DFT results

According to RPBE, Cu substituting for Ni at the (111) twin boundary in MnP-type NiSi (one solute atom per 1.14 nm²) (remark: not checked against measurements) has a solute segregation energy to the energetically preferred site from a substitutional site in bulk NiSi (negative if bound) of -0.49 eV.
According to r²SCAN+rVV10, Al on the Si site at the Pnma NiSi(010)/bilayer graphene coincidence interface (solute replacing Si at its most open site, area per solute 1.13 nm², 4:21 surface unit-cell matching, misorientation 12.6°, graphene ε = 2.4% / 1%) (remark: not checked against measurements; an idealized interface, with no sites tried inside the graphene) has a ΔE_seg from a substitutional site in bulk NiSi (negative = attractive) of -0.11 eV.